[r²SCAN+SOC] hexagonal Y6GaAs2 (yttrium gallium arsenide) (space group P-62m), (10-10) facet, thickness t = 20.3 Å (remark: doubtful: it includes the strain energy of another functional's geometry): γ_surf = 0.7 J/m2
[HSE06 hybrid DFT] BaMgAgGa (space group R3m), (11-20) surface, 4.7 Å film: computed band gap = 0.0 eV
[HSE06 hybrid DFT] Pb4O2SBr2 (space group C2/m), sheet, 2 layers: computed direct band gap = 2.737 eV, reciprocal of the direction-averaged inverse hole effective mass = 0.997 mₑ
[evGW0@PBEsol] rhombohedral hafnium disulfide (HfS2) (space group R-3m), isolated sheet, thickness 1 layer: computed band gap = 2.8 eV [experiment: bulk HfS2 (P-3m1): band gap 2.0 eV (indirect)]
[r2SCAN meta-GGA] rhombohedral Pt-Cu-Ga compound Pt2CuGa3 (space group R-3c), V_Pt^{0}, periodic cell with 24 atoms: electronic density of states near the Fermi level (within about 0.4 eV) = 0.353 states/eV per atom
[GGA-PBEsol] triclinic Pd-Au-Sn compound Pd8AuSn2 (space group P-1), Al_Sn, sublattice concentration 1/6: electronic density of states near the Fermi level (within about 0.4 eV) = 0.515 states/eV per atom
[r²SCAN+rVV10] monoclinic Hf2TeSH2Br2 (space group Pm) (remark: doubtful: it includes the strain energy of another functional's geometry): mixing enthalpy with respect to R3m HfSHBr and R3m HfTeHBr = 3.675 meV/atom
[GGA-PBEsol] triclinic AgLiCdSiSe2S2 (space group P1): strong-absorption onset (α = 10 μm⁻¹) = 2.670 eV, reflectance at 589 nm = 24.20 %, 589 nm refractive index = 2.927, imaginary part of the refractive index at 589 nm = 0.156, 193 nm refractive index = 2.227, imaginary part of the refractive index at 193 nm = 1.761
[r2SCAN meta-GGA] (100) tetragonal In4GaAsSb4 surface (space group I-4m2), thickness t = 6.7 Å: ionisation energy = 4.7 eV
[HSE06 hybrid DFT] tetragonal V2MoSi (vanadium molybdenum silicide) (space group P42/mmc): computed band gap = 0.0 eV
[r²SCANh] Zn3S2Te (space group Cc), P substituting for S (site 1 of 2), 1 in 12 (remark: doubtful): total spin magnetic moment of the cell = 0.500 Bohr magnetons, largest on-site spin moment = 0.068 Bohr magnetons
[r2SCAN meta-GGA] trigonal Mg3Cd3S4Te2 (space group P3m1), Sb_Te (next to 3 Cd and 1 Mg), sublattice concentration 1/8: lattice constant a = 4.228 angstrom, unit cell dimension c = 21.06 angstrom, average bond length at the dopant site (4 nearest neighbors) = 2.743 angstrom, change in cell volume per atom = -0.265 %